First-principles data

## chalcopyrite GaCuSe2, (110) surface, top layer GaCuSe2, then GaCuSe2, from the bulk band edges
HSE06 results
ionization potential: 5.6 eV

## hexagonal AlNa3K6Sb4 in P63/mmc, (0001) surface, top layer a half layer of K, then Sb, from the bulk band edges
HSE06 results
ionization potential: 2.8 eV

## monoclinic TiAl2Ca3O8 in P21, (10-1) surface, top layer CaAl, then O, from the bulk band edges
HSE06 results
ionization potential: 6.0 eV

## rhombohedral VTiO3 in R-3, (10-11) surface, top layer O, then V, from the bulk band edges
HSE06 results
ionization potential: 4.2 eV

## TaNbO4 in C2/m, (110) surface, ending in O over O and Ta, from the bulk band edges
HSE06 results
ionization potential: 3.9 eV

## orthorhombic MgSrSi in Pnma, (001) surface, top layer Sr, then Si, from the bulk band edges
HSE06 results
ionization potential: 2.2 eV

## Sn2H3CPO3Cl2 in P-1, (01-1) surface, ending in H (out of SnH) over HC (out of HCOCl), Sn, H, O, half a plane of P2O2, OCl (out of HCOCl), Cl, Sn (out of SnH) and SnH, from the bulk band edges
r²SCAN+rVV10 results
ionization potential: 5.6 eV

## orthorhombic BiMg2O6P in Cmcm, (221) surface, top layer O, then O, from the bulk band edges
r²SCAN results
ionization potential: 7.3 eV

## MgCd3Te4 in P-43m, (210) surface, ending in half a plane of Cd over half a plane of Te, Mg (out of MgCd) and 2 Te, from the bulk band edges
r²SCAN+rVV10 results
ionization potential: 5.4 eV

## monoclinic ordered Sc0.125Al0.875N in Cm, (021) surface, top layer ScAl3N4, then N, from the bulk band edges
HSE06 results
ionization potential: 5.7 eV

## hexagonal AlCoDy3S7 in P63, (10-10) surface, top layer S, then S and Dy, from the bulk band edges
r²SCAN results
remark: 4f levels left out
ionization potential: 5.7 eV

## Ag(AsF6)F in Pnma, (010) surface, ending in 2 F over AgAsF3, from the bulk band edges
HSE06 results
ionization potential: 10.3 eV